Task: estimate the ωB97M-V/SMD//B3LYP-D4 with 12 explicit outer waters result for the aqueous-phase ligand exchange [Cu(H2O)6]²⁺ + NO3⁻ → [Cu(NO3)(H2O)5]⁺ + H2O (ligand, in any protonation state: nitrate) (remark: this method missed its lab check; the method's mean absolute error on like measurements is 1.8 log units).
Answer: log₁₀ K_bind (25 °C) 0.7 and standard molar Gibbs energy of reaction at 25 °C -3.9 kJ/mol

Q: What does ωB97M-V/SMD//B3LYP-D4 with no outer waters give for the displacement of 2 H2O from [Sn(H2O)5]²⁺(aq) by NO3⁻(aq) to form [Sn(NO3)(H2O)3]⁺(aq) (ligand, in any protonation state: nitrate) (remark: this method missed its lab check; the method's mean absolute error on like measurements is 8.1 log units)?
A: The log₁₀ K_bind (25 °C) is 3.7 and the standard molar Gibbs energy of reaction at 25 °C is -21.3 kJ/mol.